{"formula": "B2NSb", "sg": "P-6m2", "xc": "r2SCAN+rVV10", "formation enthalpy [eV atom⁻¹]": 1.60}
{"formula": "La3TiBi2O9", "sg": "Cmmm", "xc": "r2SCAN meta-GGA", "formation enthalpy [eV atom⁻¹]": -2.42}
{"formula": "Sn3GePb2", "sg": "Imm2", "xc": "DFT (PBE)", "formation enthalpy [eV atom⁻¹]": 0.15}
{"formula": "Sm3Co6Sn5", "sg": "Immm", "xc": "DFT (PBE)", "formation enthalpy [eV atom⁻¹]": -0.34}
{"formula": "SrTiNi2P2", "sg": "R3m", "xc": "vdW-DF-cx", "formation enthalpy [eV atom⁻¹]": -0.79}
{"formula": "MgHgZn2S4", "sg": "P3m1", "case": "P3m1 order with 30% unlike pairs", "xc": "r2SCAN meta-GGA", "formation enthalpy [eV atom⁻¹]": -0.92}
{"formula": "MoReSe4", "sg": "P-6m2", "xc": "vdW-DF", "remark": "doubtful: it includes the strain energy of another functional's geometry", "formation enthalpy [eV atom⁻¹]": -0.28}
{"formula": "TaSi2C3", "sg": "Cm", "xc": "optB88-vdW", "formation enthalpy [eV atom⁻¹]": 0.55}
{"formula": "Al2Sc2InGa2N7", "sg": "Imm2", "xc": "DFT (PBEsol)", "formation enthalpy [eV atom⁻¹]": -0.87}
{"formula": "Sc3Nb3Ni10B4", "sg": "Amm2", "xc": "DFT (PBE)", "formation enthalpy [eV atom⁻¹]": -0.37}
{"formula": "ZrTiSi2", "sg": "Pmc21", "xc": "PW91", "remark": "doubtful: it includes the strain energy of another functional's geometry", "formation enthalpy [eV atom⁻¹]": -0.80}
{"formula": "IrCoCu4Al6", "sg": "P2/m", "xc": "DFT-LDA", "remark": "doubtful: it includes the strain energy of another functional's geometry", "formation enthalpy [eV atom⁻¹]": -0.29}
{"formula": "ScYAlN3", "sg": "P3m1", "xc": "DFT (PBE)", "formation enthalpy [eV atom⁻¹]": -1.48}
{"formula": "C40 vanadium disilicide", "xc": "DFT (PBE)", "formation enthalpy [eV atom⁻¹]": -0.49, "lab value": "formation enthalpy = -122 kJ/mol (298 K, Knudsen effusion mass spectrometry)"}
{"formula": "MgZnSe2", "sg": "P3m1", "case": "25% unlike-species pairs, P3m1 ordering", "xc": "PET-MAD-S 1.6+D3(BJ) (machine-learned potential)", "formation enthalpy [eV atom⁻¹]": -1.15}
{"formula": "ZrTiSiGe", "sg": "Pmmm", "xc": "PET-OMAD-S (machine-learned potential)", "formation enthalpy [eV atom⁻¹]": -0.58}
{"formula": "Zr2SbAs3S12", "sg": "Pm", "xc": "r2SCAN+rVV10", "remark": "doubtful: it includes the strain energy of another functional's geometry", "formation enthalpy [eV atom⁻¹]": -0.59}
{"formula": "YScInN3", "sg": "P-3m1", "case": "P-3m1 order with 0% unlike pairs", "xc": "PET-OMat-S (machine-learned potential)", "formation enthalpy [eV atom⁻¹]": -1.14}
{"formula": "zinc silicon nitride (ZnSiN2)", "sg": "P3m1", "xc": "DFT (PBEsol)", "formation enthalpy [eV atom⁻¹]": -0.62}
{"formula": "CrTiTaN3", "sg": "P3m1", "xc": "DFT (PBEsol)", "remark": "doubtful", "formation enthalpy [eV atom⁻¹]": -1.13}
{"formula": "TaNbN2", "sg": "Ama2", "xc": "SevenNet-l3i5 (machine-learned potential)", "formation enthalpy [eV atom⁻¹]": -1.15}
{"formula": "Ga3AlSb4", "sg": "Cc", "xc": "SCAN", "remark": "doubtful: it includes the strain energy of another functional's geometry", "formation enthalpy [eV atom⁻¹]": -0.17}
{"formula": "HgZn4S3Se2", "sg": "R3m", "xc": "PET-MAD-S 1.6+D3(BJ) (machine-learned potential)", "formation enthalpy [eV atom⁻¹]": -0.80}
{"formula": "Al2PAs", "sg": "R3m", "xc": "DFT-LDA", "formation enthalpy [eV atom⁻¹]": -0.53}